crystal  space group  method  result
UCoSiC  P4/nmm  DFT-r2SCAN  per-atom electron population of the occupied U(6d) states 2.7; per-atom electron population of the occupied U(5f) states 2.7; centroid of the occupied U 5f PDOS (E<sub>F</sub> = 0) -1.09 eV; per-atom electron population of the occupied Co(3d) states 8.0; centroid of the occupied Co 3d PDOS (E<sub>F</sub> = 0) -2.13 eV; per-atom electron population of the occupied Si(3p) states 2.6
Mn3Co  P-1  DFT-r2SCAN  per-atom electron population of the occupied Mn(3d) states 5.6; centroid of the occupied Mn 3d PDOS (E<sub>F</sub> = 0) -3.37 eV; per-atom electron population of the occupied Co(3d) states 7.8; centroid of the occupied Co 3d PDOS (E<sub>F</sub> = 0) -2.36 eV
C18H8O2S2  P21/c  r²SCAN+rVV10  per-atom electron population of the occupied C(2p) states 2.7; VBM-referenced center of mass of the occupied C 2p partial DOS -5.37 eV; per-atom electron population of the occupied H(1s) states 0.7; VBM-referenced center of mass of the occupied H 1s partial DOS -6.88 eV; per-atom electron population of the occupied O(2p) states 4.6; VBM-referenced center of mass of the occupied O 2p partial DOS -3.66 eV
BaCu<sub>2</sub>Zn<sub>2</sub>  C2/c  DFT-r2SCAN  per-atom electron population of the occupied Ba(5p) states 6.0; centroid of the occupied Ba 5p PDOS (E<sub>F</sub> = 0) -14.01 eV; per-atom electron population of the occupied Cu(3d) states 9.8; centroid of the occupied Cu 3d PDOS (E<sub>F</sub> = 0) -3.13 eV; per-atom electron population of the occupied Zn(3d) states 10; centroid of the occupied Zn 3d PDOS (E<sub>F</sub> = 0) -7.41 eV
PbFePuO<sub>5</sub>  C2/c  r²SCAN+U  per-atom electron population of the occupied Pb(6s) states 1.9; VBM-referenced center of mass of the occupied Pb 6s partial DOS -5.61 eV; per-atom electron population of the occupied Pb(6p) states 0.8; VBM-referenced center of mass of the occupied Pb 6p partial DOS -3.15 eV; per-atom electron population of the occupied Fe(3d) states 5.7; VBM-referenced center of mass of the occupied Fe 3d partial DOS -5.35 eV
CsSi(P<sub>2</sub>O<sub>7</sub>)F  P2<sub>1</sub>  DFT-r2SCAN  per-atom electron population of the occupied O(2p) states 5.1; VBM-referenced center of mass of the occupied O 2p partial DOS -3.24 eV; per-atom electron population of the occupied F(2p) states 5.7; VBM-referenced center of mass of the occupied F 2p partial DOS -3.37 eV
C<sub>3</sub>H<sub>4</sub>N<sub>9</sub>O<sub>3</sub>Rb  P-1  r²SCAN+rVV10  per-atom electron population of the occupied N(2p) states 3.0; VBM-referenced center of mass of the occupied N 2p partial DOS -3.86 eV; per-atom electron population of the occupied H(1s) states 0.5; VBM-referenced center of mass of the occupied H 1s partial DOS -5.29 eV
Zr<sub>5</sub>Sb<sub>3</sub>S  P6<sub>3</sub>/mcm  DFT-r2SCAN  per-atom electron population of the occupied S(3p) states 4.5; centroid of the occupied S 3p PDOS (E<sub>F</sub> = 0) -5.77 eV
GdNi<sub>2</sub>As<sub>2</sub>  I4/mmm  DFT-r2SCAN  per-atom electron population of the occupied Gd(5d) states 2.3; per-atom electron population of the occupied Gd(4f) states 7.1; centroid of the occupied Gd 4f PDOS (E<sub>F</sub> = 0) -5.68 eV; per-atom electron population of the occupied Ni(3d) states 8.9; centroid of the occupied Ni 3d PDOS (E<sub>F</sub> = 0) -2.20 eV; per-atom electron population of the occupied As(4s) states 1.6
BaSr2Ga2Ge2  Immm  DFT-r2SCAN  per-atom electron population of the occupied Ba(5p) states 6.0; centroid of the occupied Ba 5p PDOS (E<sub>F</sub> = 0) -13.53 eV; per-atom electron population of the occupied Ga(4s) states 1.2; centroid of the occupied Ga 4s PDOS (E<sub>F</sub> = 0) -6.52 eV; per-atom electron population of the occupied Ga(4p) states 2.5; centroid of the occupied Ga 4p PDOS (E<sub>F</sub> = 0) -2.61 eV
MnCoNi<sub>2</sub>  P4/mmm  DFT-r2SCAN  per-atom electron population of the occupied Mn(3d) states 5.7; centroid of the occupied Mn 3d PDOS (E<sub>F</sub> = 0) -2.53 eV; per-atom electron population of the occupied Co(3d) states 7.7; centroid of the occupied Co 3d PDOS (E<sub>F</sub> = 0) -2.84 eV; per-atom electron population of the occupied Ni(3d) states 8.8; centroid of the occupied Ni 3d PDOS (E<sub>F</sub> = 0) -2.23 eV
Pd<sub>6</sub>Pt<sub>2</sub>Sb  Immm  DFT-r2SCAN  per-atom electron population of the occupied Sb(5p) states 3.0; centroid of the occupied Sb 5p PDOS (E<sub>F</sub> = 0) -4.78 eV
LiGa2NbO6  C2/c  DFT-r2SCAN  per-atom electron population of the occupied Ga(4s) states 0.5; VBM-referenced center of mass of the occupied Ga 4s partial DOS -5.59 eV; per-atom electron population of the occupied Ga(4p) states 0.7; VBM-referenced center of mass of the occupied Ga 4p partial DOS -3.40 eV; per-atom electron population of the occupied Nb(4d) states 2.5; VBM-referenced center of mass of the occupied Nb 4d partial DOS -3.49 eV
RbMgScBr<sub>6</sub>  P-31c  r²SCAN+rVV10  per-atom electron population of the occupied Rb(4p) states 6.0; VBM-referenced center of mass of the occupied Rb 4p partial DOS -8.91 eV; per-atom electron population of the occupied Sc(3d) states 1.5; per-atom electron population of the occupied Br(4p) states 5.6; VBM-referenced center of mass of the occupied Br 4p partial DOS -1.19 eV
Hf4CoN2  Cmcm  DFT-r2SCAN  per-atom electron population of the occupied Hf(5d) states 2.8; centroid of the occupied Hf 5d PDOS (E<sub>F</sub> = 0) -2.82 eV; per-atom electron population of the occupied Co(3d) states 7.8; centroid of the occupied Co 3d PDOS (E<sub>F</sub> = 0) -2.23 eV; per-atom electron population of the occupied N(2p) states 4.1; centroid of the occupied N 2p PDOS (E<sub>F</sub> = 0) -5.26 eV
L21 Cu2InNd  -  DFT-r2SCAN  per-atom electron population of the occupied Nd(5d) states 2.7; centroid of the occupied Nd 5d PDOS (E<sub>F</sub> = 0) -2.17 eV; per-atom electron population of the occupied Cu(3d) states 9.7; centroid of the occupied Cu 3d PDOS (E<sub>F</sub> = 0) -2.80 eV; per-atom electron population of the occupied In(5s) states 1.2; centroid of the occupied In 5s PDOS (E<sub>F</sub> = 0) -5.79 eV
C<sub>7</sub>H<sub>10</sub>F<sub>6</sub>O<sub>4</sub>  C2/c  r²SCAN+rVV10  per-atom electron population of the occupied F(2p) states 5.3; VBM-referenced center of mass of the occupied F 2p partial DOS -5.20 eV
CeZnSbN  P4/nmm  DFT-r2SCAN  per-atom electron population of the occupied Ce(5d) states 1.7; VBM-referenced center of mass of the occupied Ce 5d partial DOS -3.47 eV; per-atom electron population of the occupied Ce(4f) states 1.0; VBM-referenced center of mass of the occupied Ce 4f partial DOS -1.99 eV; per-atom electron population of the occupied Zn(3d) states 10; VBM-referenced center of mass of the occupied Zn 3d partial DOS -7.92 eV
La<sub>2</sub>PtSi<sub>2</sub>  C2/m  DFT-r2SCAN  per-atom electron population of the occupied La(5d) states 2.2; centroid of the occupied La 5d PDOS (E<sub>F</sub> = 0) -2.27 eV; per-atom electron population of the occupied La(4f) states 0.2; centroid of the occupied La 4f PDOS (E<sub>F</sub> = 0) -1.80 eV; per-atom electron population of the occupied Pt(5d) states 8.8; centroid of the occupied Pt 5d PDOS (E<sub>F</sub> = 0) -3.99 eV
Sr2CoOsO6  P-1  r²SCAN+U  per-atom electron population of the occupied Co(3d) states 7.1; centroid of the occupied Co 3d PDOS (E<sub>F</sub> = 0) -3.59 eV; per-atom electron population of the occupied Os(5d) states 5.1; centroid of the occupied Os 5d PDOS (E<sub>F</sub> = 0) -5.45 eV; per-atom electron population of the occupied O(2p) states 5.1; centroid of the occupied O 2p PDOS (E<sub>F</sub> = 0) -3.79 eV
NbTe<sub>3</sub>  Cmcm  r²SCAN+rVV10  per-atom electron population of the occupied Nb(4d) states 4.2; centroid of the occupied Nb 4d PDOS (E<sub>F</sub> = 0) -3.03 eV; per-atom electron population of the occupied Te(5s) states 1.8; centroid of the occupied Te 5s PDOS (E<sub>F</sub> = 0) -11.87 eV; per-atom electron population of the occupied Te(5p) states 4.1; centroid of the occupied Te 5p PDOS (E<sub>F</sub> = 0) -3.59 eV
Ba3OSeS  P21/m  r²SCAN+rVV10  per-atom electron population of the occupied Ba(5p) states 6.0; VBM-referenced center of mass of the occupied Ba 5p partial DOS -11.42 eV; per-atom electron population of the occupied O(2p) states 5.4; VBM-referenced center of mass of the occupied O 2p partial DOS -0.76 eV; per-atom electron population of the occupied Se(4p) states 5.4; VBM-referenced center of mass of the occupied Se 4p partial DOS -0.68 eV
Pt<sub>12</sub>AuSb<sub>3</sub>  P4/mmm  DFT-r2SCAN  per-atom electron population of the occupied Pt(5d) states 9.1; centroid of the occupied Pt 5d PDOS (E<sub>F</sub> = 0) -3.43 eV; per-atom electron population of the occupied Au(5d) states 9.7; centroid of the occupied Au 5d PDOS (E<sub>F</sub> = 0) -4.25 eV; per-atom electron population of the occupied Sb(5s) states 1.7; centroid of the occupied Sb 5s PDOS (E<sub>F</sub> = 0) -10.46 eV
Ca<sub>6</sub>In<sub>2</sub>NSe  Fm-3m  r²SCAN+rVV10  per-atom electron population of the occupied In(5s) states 1.7; VBM-referenced center of mass of the occupied In 5s partial DOS -4.79 eV; per-atom electron population of the occupied In(5p) states 3.3; VBM-referenced center of mass of the occupied In 5p partial DOS -0.68 eV; per-atom electron population of the occupied N(2p) states 4.9; VBM-referenced center of mass of the occupied N 2p partial DOS -2.45 eV